Computed values

We ran r2SCAN on ordered W$_{0.5}$Mo$_{0.5}$ (No. 227) and found that its mean linear thermal expansion (100 K) is 2.8 ppm/K, its mean linear thermal expansion (200 K) is 4.2 ppm/K, its mean linear thermal expansion (300 K) is 4.6 ppm/K, its mean linear thermal expansion (400 K) is 4.7 ppm/K, its mean linear thermal expansion (500 K) is 4.8 ppm/K and its mean linear thermal expansion (700 K) is 4.9 ppm/K.
When WO$_{3}$ (No. 62) is calculated with r2SCAN, the calculated least direct gap with spin-orbit coupling is 1.18 eV. Measurements on WO3 (P21/c) find a smallest direct gap of 3.5 eV (direct optical gap, photoelectrochemical).